Simulation summary

Compound, Space group, Case, Theory, Remark, Result
C, Fd-3m, "Be on C's site next to Be on C's site, charge 0, spin 1, about C3v symmetry, nucleus: C with 4 C at 1.54 Å, 2.45 Å from the atom with the most spin, mean of 6 alike", r2SCAN on HSE06 geometries, in a test radical the isotropic part was over 25% off the all-electron value, isotropic ¹³C hyperfine coupling constant 7.34 MHz; ¹³C anisotropic hyperfine parameter b (A∥ = a + 2b) 2.07 MHz
zinc blende carborundum, -, "platinum incorporated on the silicon sublattice (PtSi), 3C polytype, charge 0, spin 1, about Cs symmetry, nucleus: C with 4 Si at 1.88 to 1.89 Å, 4.76 Å from the atom with the most spin, mean of 4 alike, the higher in isotropic coupling's size of 2 such", hybrid DFT (HSE06), the ground state is unsure, isotropic ¹³C hyperfine coupling constant 5.31 MHz; ¹³C anisotropic hyperfine parameter b (A∥ = a + 2b) 0.78 MHz; spin density integrated over the atom's Voronoi cell 0.014 electrons; l = 0 projected spin population in the atom's PAW sphere 0.002 electrons; p-projected spin magnetization within the atom's PAW sphere 0.007 electrons
HfZrO4, Pc, "Al on Hf's site next to C on O's site, polar orthorhombic phase, Hf and Zr in alternate (001) planes, charge 0, spin 1/2, on the O site with 2 Hf and 1 Zr at a mean 2.11 Å, about C1 symmetry, nucleus: C with 1 O at 1.47 Å, 1 Al at 1.93 Å and 1 Zr at 2.31 Å, part of the defect and with the most spin", DD-PBE0 on HSE06 geometries, -, isotropic ¹³C hyperfine coupling constant 78.7 MHz; ¹³C anisotropic hyperfine parameter b (A∥ = a + 2b) 67.1 MHz; spin density integrated over the atom's Voronoi cell 0.746 electrons
h-BN, P63/mmc, "Be on B's site next to C on B's site, at the measured lattice, charge -1, spin 1/2, about Cs symmetry, nucleus: C with 3 N at 1.36 to 1.42 Å, part of the defect and with the most spin", DD-PBE0 on HSE06 geometries, -, isotropic ¹³C hyperfine coupling constant 76.4 MHz; ¹³C anisotropic hyperfine parameter b (A∥ = a + 2b) 63.8 MHz; spin density integrated over the atom's Voronoi cell 0.512 electrons